Calculated properties

C [Fd-3m], Al on C's site next to a vacancy of C, charge 0, spin 1/2, about Cs symmetry, nucleus: C with 3 C at 1.50 to 1.52 Å and 1 Al at 2.02 Å, 3.0 Å from the atom with the most spin, mean of 2 alike by DFT-HSE06 => A(¹³C) principal value (smallest in magnitude) -22.9 MHz, ¹³C hyperfine tensor eigenvalue with the second-largest absolute value -23.9 MHz, largest-magnitude principal component of the carbon-13 HFC tensor -71.1 MHz, core-polarization contribution to the ¹³C isotropic hyperfine coupling constant 17.7 MHz
Ti₅Si₃ [P6₃/mcm], point defect La_Si, Δμi ≤ 0 and vacancy E_f ≥ 0 as the only bounds on the rich limits, no limits from other compounds by PBEsol on r2SCAN geometries (remark: not checked against measurements) => solution energy of La under Ti-rich conditions, relative to bulk La 3.05 eV, solution energy of La under Si-rich conditions, relative to bulk La 5.29 eV
clean Cu(111) surface, O atom (in CO; bonded to C) of the adsorbed product of the step Ni(CO)4 → Ni(CO)3* + CO*, areal coverage of 1.14 per square nanometer by r2SCAN on r2SCAN+rVV10 geometries (remark: the product may have lower forms) => Q_Bader of O (ground state) -1.07 e, q_Bader(O) with the core hole (hole charge included) -0.72 e, Bader electrons gained by the adsorbate upon core-hole creation (overestimates the charge transfer) 1.01
a single Ru adatom at a close-packed step of Pd(100) by DFT-PBEsol (remark: the same calculation in r2SCAN+rVV10 missed its lab check on barriers; the adatom is metastable, as it's lower once it enters or rearranges the surface) => upper-terrace diffusion barrier (hopping) 1.186 eV, diffusion barrier for hopping along the lower step edge 0.791 eV, step-down diffusion barrier via the hopping mechanism, relative to the upper-edge site 1.510 eV, step-edge (Ehrlich–Schwoebel) barrier for interlayer hopping, descent saddle minus terrace saddle 0.418 eV, exchange barrier for interlayer transport down the step, measured from the upper-edge site 0.347 eV, ES barrier for descent by exchange, E_saddle(step) − E_saddle(terrace) -0.745 eV
adsorbed N(CH₃)₃ on Al-terminated Ni₂Al₃(101̄1) by detailed balance with unit sticking on optB88-vdW//rev-vdW-DF2 (remark: the same calculation in rev-vdW-DF2 missed its lab check on binding energies) => log10(k_des/s⁻¹) at 200 °C 5.6, log10(k_des/s⁻¹) at 300 °C 7.5, log10(k_des/s⁻¹) at 400 °C 8.8
cubic ZnTe, P_Te-V_Zn, energetically preferred configuration in each charge state by DD-r2SCAN (remark: the pair may not be bound; not checked against measurements) => defect relaxation volume in charge state -3 at EF = E_VBM -29.8 Å³, relaxation volume at charge -3, Fermi level at the bottom of the conduction band -80.4 Å³, linear strain dependence of the formation energy under in-plane biaxial tension on (001), defect charge -3, Fermi level pinned at the valence band edge 86 meV/%, minimum ∂E_form/∂ε over orientations, uniaxial tension along [110] with lateral relaxation, charge state -3, Fermi level at Ev 39 meV/%, strain coefficient of the formation energy (tension positive) for uniaxial loading along [110] with free lateral relaxation, most positive over orientations, charge -3, Fermi level at EV 46 meV/%
an intermediate of the gas-phase ligand exchange CuI + BCl3 → CuCl + BCl2I, singlet, with both the old and the new bonds by ωB97X-D3(BJ) => B–I distance (bond formed in the reaction) 2.38 Å, B-I Mayer bond order (bond formed by the reaction) 0.75
chlorinated α-Al₂O₃(0001) carrying 5.1 terminal Cl and 5.1 μ-OH groups per nm², reaction O-H* + AlCl3 → O-AlCl2* + HCl (first ligand exchange), 1.37 nm² surface cell by transition-state theory on rev-vdW-DF2//r2SCAN+rVV10 (remark: r2SCAN+rVV10 missed its lab check on barriers; a higher saddle may lie on the way) => log10 of the rate constant (s⁻¹) for reaction from the adsorbed state at 300 °C -2.6, log10 of the rate constant (s⁻¹) for reaction from the adsorbed state at 400 °C -0.5
reaction PtF6(g) + 3/2 (CH3)2NNH2(g) → Pt(s) + CH3NCH2(g) + HCN(g) + 1/2 N2(g) + 6 HF(g) by ωB97M-V with measured sublimation enthalpies (remark: this method missed its lab check) => ΔH(298 K) of reaction -10.01 eV
TiSi₂ [Cmcm], Sn dissolved, Δμi ≤ 0 and vacancy E_f ≥ 0 as the only bounds on the rich limits, no limits from other compounds by RPBE on r2SCAN geometries (remark: the same calculation in r2SCAN missed its lab check) => equilibrium activation energy Q for diffusion via Si vacancies in the Ti-rich limit, measured from its lowest-energy site 0.48 eV, equilibrium activation energy Q for diffusion via Si vacancies in the Si-rich limit, measured from its lowest-energy site 1.17 eV
a-GaZnO (Ga:Zn = 5:1), O atom (bonded to 2 Ga and 1 Zn; 3.78 Å from the defect) at an O vacancy (charge 0; the missing O was bonded to 2 Ga and 1 Zn; nearest metals Ga at 1.3 Å, Zn at 1.8 Å, Ga at 2.4 Å, Ga at 2.9 Å and Zn at 3.5 Å) by DFT-r2SCAN (remark: such values missed their lab check; a learned potential made the glass) => electric quadrupole coupling constant C_Q of the O-17 nucleus 5.22 MHz, electric field gradient asymmetry parameter 0.37
monoclinic HfO₂, C_O-Sn_Hf, on O bonded to 4 Hf at 2.20 Å on average, magnetization 2 μB per cell at charge 0 and 1 μB per cell at charge -1, not the lowest-energy form at charge 0 by HISS (remark: one charge is never the lowest (negative U); such barriers missed their lab check, and real ones can be far lower) => Marcus barrier for conduction-band electron capture by the 0 charge state 1.12 eV
third reaction intermediate for OH⁻-induced rupture of the Si-O bond in a Si(OH)₂F-OSiH₃ cluster representing SiO₂, in aqueous solution, 6 further explicit waters, etchant at 1 mol/L, associative path; at this point: adduct by B3LYP-D4/C-PCM => distance between the central Si and the leaving O 1.775 Å
amorphous SiO₂ surface bearing 4.1 OH per square nanometre, etch step (*O)3SiF + HF(g) + HF(g) → (*O)2SiF2 + *OH + HF(g) (HF breaking the Si-O back bond, with a second HF as the proton's relay), initial bond lengths at one Si site: Si–F 1.59 Å, Si–O 1.60, 1.62, 1.63 Å, cell area 1.45 nm² by ωB97M-V//r2SCAN+rVV10 with a CCSD(T) cluster correction (remark: not checked against measurements; a better way to the gas may need less; one patch of a glass that a learned potential made; one site of one small amorphous model; the reference surface relaxed to a lower form; the surface is metastable, as it has a lower form) => energy change on desorption of the gaseous product 0.37 eV
4H-SiC, point defect Pt_Si, 4H polytype, charge -2, spin 1, on the hexagonal site of Si, about C3v symmetry, nucleus: Si with 4 C at 1.82 to 1.91 Å, 3.1 Å from the atom with the most spin, mean of 3 alike by DD-PBE0 on HSE06 geometries (remark: the ground state is unsure; the isotropic part lacks core polarization) => ²⁹Si a_iso 4.12 MHz, anisotropic ²⁹Si hyperfine constant b (A∥ = a + 2b) -0.36 MHz
cleavage of the Si–O bond of Si(OH)₃-OH by H₃PO₄ in the presence of H₃O⁺ in water, 3 more waters included explicitly, 1 mol dm⁻³ etchant with its components already associated, proceeds associatively by PBE0-D3(BJ)/SMD//B3LYP-D4 (remark: this method missed its lab check; the change with temperature is unreliable) => log10 of the Eyring rate constant per bond (s⁻¹) at 80 °C and 1 M preassociated etchant 2.9, log10 of the Eyring rate constant per bond (s⁻¹) at 160 °C and 1 M preassociated etchant 2.7
bare Ta(110) surface, ordered monolayer of the phosphonic acid C6H7O3P (R-PO(OH)2 → RPO3* + H2, R = phenyl), packing density 4.35 molecules/nm², 2 per supercell by r2SCAN+rVV10 on rev-vdW-DF2 geometries (remark: not checked against measurements) => SAM formation energy per molecule vs the unfunctionalized surface and gas-phase precursor (negative if exothermic) -4.61 eV, bare-substrate work function 5.01 eV
gaseous Ni(OAc)2, name: bis(acetato)nickel by G0W0@ωB97X-D3(BJ)//ωB97X-D3(BJ) (remark: not checked against measurements; a ground state's spin is unsure) => ionization energy of occupied level 25, counted from the highest, degenerate levels grouped 16.5 eV, ionization energy of occupied level 26, counted from the highest, degenerate levels grouped 16.7 eV, ionization energy of occupied level 27, counted from the highest, degenerate levels grouped 16.8 eV, ionization energy of occupied level 28, counted from the highest, degenerate levels grouped 18.6 eV, ionization energy of occupied level 29, counted from the highest, degenerate levels grouped 24.4 eV, ionization energy of occupied level 30, counted from the highest, degenerate levels grouped 30.2 eV
a-InGaO (In:Ga = 1:2), O atom (neighbours Ga at 1.94 Å (which has 5 O), In at 2.10 Å (6 O), Ga at 2.13 Å (6 O), In at 2.14 Å (5 O)), 1 eV broadening applied, energies calibrated with the experimental ZnO peak, for defect-free quenched realization 1 after reorganising to a lower-energy structure by r2SCAN with a full core hole (remark: not checked against measurements; a learned potential made the glass) => cross section at the 1st of 2 maxima in the O K-edge NEXAFS spectrum 0.68 Mb, O K-edge XAS intensity at the top of peak 2 of 2 (as a cross section) 1.22 Mb
Si3N4 on Si(001), N atom (bonded to 1 H at 1.02 Å and 2 Si at 1.72 to 1.74 Å; bonded to the added H; 0.1 Å into the amorphous Si3N4 from the interface) at interstitial H (charge +1; 0.9 Å into the amorphous Si3N4 from the interface) in a stack by HSE06 ΔSCF (remark: atoms' shifts narrowly missed their lab check; one small model of the interface; a bond of the stack has broken) => N 1s binding energy shift relative to the average inside the defect-free amorphous Si₃N₄ 0.21 eV
CHCCHCO on the mixed aluminum/ruthenium-terminated RuAl (110) surface by r2SCAN+rVV10//rev-vdW-DF2 (remark: the same calculation in rev-vdW-DF2 missed its lab check; the slab's lower magnetic state isn't used) => Ead (negative = bound) -4.78 eV, formation energy (gas-phase references: CH₄, H₂O, H₂) 4.71 eV
a-InZnO (In:Zn = 5:1), O atom (bonded to 4 In at 2.12 to 2.24 Å), quenched, defect-free, sample ID 5 by r2SCAN with semicore states (remark: such values missed their lab check; a learned potential made the glass) => electric quadrupole coupling constant C_Q of the O-17 nucleus 2.45 MHz
reaction Ru(cymene)(chd)* → Ru(chd)* + cymene* on Ru(0001) precovered with 5.7 NH per nm², 1.59 nm² cell, chd: 1,3-cyclohexadiene, cymene: p-cymene by r2SCAN+rVV10//rev-vdW-DF2 (remark: the same calculation in rev-vdW-DF2 missed its lab check on clean surfaces' barriers; the path may rise further; only an estimate, as no saddle converged) => intrinsic activation energy of the surface step, from the adsorbed reactant 1.03 eV
C substituting for O together with added H near the amorphous SiO₂/amorphous InGaZnO₄ interface (structural model 2), 6.6 angstroms inside the InGaZnO₄ (amorphous) from interface 1 by DFT-HSE06 (remark: one site in one model; the glass itself may hold the carrier; the passivant doesn't stay bonded at the defect; includes a wider rearrangement of the stack; an unsure charge correction; its depth differs with its charge; this method missed its lab check) => +7/-1 trap level above the valence band edge of amorphous InGaZnO₄ 2.61 eV
bare NiSi(010), in the setting Pnma, whose b is the shortest axis, surface Ni atom (bonded to 6 Si, and to W of the adsorbate; 1.3 Å below the adsorbate-free surface's top heavy atom) beside intact adsorbed WCl5, coverage 0.89 per nm² by r2SCAN on r2SCAN+rVV10 geometries (remark: the thin slab distorts; the surface is metastable, as it has a lower form; at best metastable, as a reacted form is lower) => Q_Bader of Ni (ground state) -0.44 e, q_Bader(Ni) with the core hole (hole charge included) -0.04 e
otherwise H-terminated Si(110), band of the Ge-H stretch of GeH bonded to Ge and two Si (one mode per cell) at the reacting site after the step AsH3(g) → AsH2* + H* (at two bonded surface atoms (bare Ge and bare Ge)), 1.3 nm² supercell by r2SCAN+rVV10 (remark: the product may have lower forms) => vibrational frequency in the harmonic approximation 2060 cm-1, Morse-corrected vibrational frequency 1980 cm-1, vibrational wavenumber in the harmonic approximation with hydrogen exchanged for deuterium 1467 cm-1
rutile GeO2 [P42/mnm], Mo migration by the interstitial mechanism, path: the lowest for long-range travel along one line, charge +2 by DFT-PBEsol (remark: not checked against measurements) => migration energy barrier 1.84 eV
reaction Pt(CH₂CHCH₂)₂* → Pt(CH₂CHCH₂)(CH₂CHCH)* + H* on Si-terminated PtSi(011) (axes b < a < c) precovered with 17.7 Pt per nm², 1.58 nm² surface supercell by rev-vdW-DF2 (remark: DFT didn't follow the whole path) => carbon-hydrogen distance in the activated complex (bond being broken) 1.54 Å, TS imaginary mode frequency with a frozen slab (absolute value) 752 cm-1, q_ads(TS), net Bader charge 0.19 e, ΔZPE‡ (forward) -0.17 eV
dissociation of adsorbed SiClI₂ into SiClI* and I* on Si-terminated Mo₅Si₃(110) by RPBE//rev-vdW-DF2 (remark: not checked against measurements) => reaction energy with each species adsorbed separately -1.37 eV
pristine (110) surface of rutile TiO₂, ordered monolayer of the phosphonic acid C6H6F9O3P (R-PO(OH)2 → RPO3H* + H*, R = 1H,1H,2H,2H-perfluorohexyl, H* on a surface anion), packing density 2.09 molecules/nm², 2 per supercell by rev-vdW-DF2 (remark: this kind of calculation missed its lab check; sensitive to the slab's thickness) => height of the monolayer's topmost atom above that of the uncoated surface, excluding hydrogen atoms 6.5 Å
WO₂(C₂HO₄)(C₂O₄)(OH)²⁻ (aq), distorted octahedral, singlet, ligand bound by 3 carboxyl O, protonated at carboxyl O; ligand, in any protonation state: oxalate by B3LYP-D4/C-PCM with no outer waters => largest harmonic vibrational wave number ν̃ 3586 cm-1
bixbyite Y₂O₃, F_O-Hf_Y, charge -2, spin 1, on the Y site with 6 O at a mean 2.28 Å, about C1 symmetry, nucleus: O with 4 Y at 2.21 to 2.32 Å, 2.23 Å from the atom with the most spin by r2SCAN on HSE06 geometries => quadrupolar coupling constant χ of oxygen-17 0.99 MHz, integrated spin magnetization in the atom's Voronoi volume 0.068 electrons